Calculated properties

Mn<sub>3</sub>Ge [I4/mmm], -1% (100) biaxial strain; GGA-PBEsol (remark: not the ground state); magnetic moment 1.16 μB per atom; vs experiment: unstrained Mn3Ge (D0_22, I4/mmm): saturation moment per atom 0.23 μB (298 K, composition Mn3.4Ge)
pyrite PtN<sub>2</sub>; WC; volume 9.3 Å³ per atom
MgScPt [Cmcm]; BEEF-vdW; density of states within about 0.2 eV of the Fermi level 0.687 states/eV per atom; shear modulus (Hill average) 37.16 GPa; Young's modulus (Hill average) 98.29 GPa; Poisson's ratio (Hill average) 0.323; longitudinal speed of sound in a polycrystal 4.307 km/s; transverse speed of sound in a polycrystal 2.205 km/s
Mg<sub>2</sub>BaO<sub>3</sub> [Immm], 4 GPa; QSGW; calculated band gap 6.38 eV